Within HSE06+D3(BJ), As4Se5 (P2_1/m, No. 11) (at 6 gigapascals) is found to have an atomic volume of 21.8 Å^3/atom.
LaSc5Al4 (P4/mmm, No. 123) was studied in PET-OMat-S (machine-learned potential), where its heat of formation equals -0.35 eV per atom.
CuInCl4 (I-4, No. 82) was studied in vdW-DF-cx, where its Voigt–Reuss–Hill shear modulus equals 6.32 GPa, its Hill Young's modulus E_H equals 16.25 GPa, its second-order elastic constant C11 equals 16.16 GPa, its second-order elastic constant C12 equals 10.18 GPa and its second-order elastic constant C13 equals 10.57 GPa.
TiNiCoAl (F-43m) was studied in PET-OMat-S (machine-learned potential), where its longitudinal acoustic velocity (polycrystalline average) equals 6.210 km s⁻¹, its shear sound speed (polycrystalline) equals 3.068 km s⁻¹ and its θ_D from the mean sound velocity equals 440.8 K.
Within r2SCAN meta-GGA, spinel CdIn2O4 (Fd-3m) (-0.5% uniaxial strain along [001]) is found to have an E_strained − E_unstrained of 0.092 meV/atom and a tension-positive uniaxial stress of -0.423 GPa.
HfSnO4 (I-4m2, No. 119) was studied in HSE06+BSE, where its ground-state direct-exciton binding energy equals 0.567 eV, its lowest optically allowed excitonic transition energy equals 4.631 eV and its refractive index at λ = 589 nm from the Bethe–Salpeter equation equals 2.012.
Within HSE06 hybrid DFT, IrCu (R-3m, No. 166) is found to have an atomic volume of 13.2 Å^3/atom.
Within optB86b-vdW, LiLu2NbO6 (R3) is found to have a directional harmonic mean hole mass ⟨1/m_h*⟩⁻¹ of 2.115 m_e.